DFT results

Within GGA-PBEsol, a Na interstitial in zinc-blende Ge0.5Si0.5 (ordered approximant, net defect charge +1 e) is found to have a Na–Ge distance to the 4 nearest Ge neighbors of 2.56 Å, a Na–Ge bond-stretching force constant (4 nearest Ge neighbours) of 4.1 eV/Å², a Na–Si distance to the 6 nearest Si neighbors of 2.83 Å and a Na–Si bond-stretching force constant (6 nearest Si neighbours) of 1.8 eV/Å².